DFT results

PBE+D3(BJ) run on tetradymite-type Sb2SeTe2 [R-3m, no. 166], two-dimensional (2D) nanosheet, layer count 3 finished: cleaving energy = 0.49 J m-2
PET-MAD-S 1.6+D3(BJ) (machine-learned potential) run on rhombohedral moly disulfide, two-dimensional (2D) nanosheet, layer count 2 finished: cleaving energy = 0.50 J m-2